MgNi$_{3}$Ti$_{2}$ (P4/mmm) by DFT-r2SCAN -> bulk modulus 120 GPa
In$_{5}$Ti$_{4}$V$_{2}$ (P2/m) by DFT-r2SCAN -> bulk modulus 94 GPa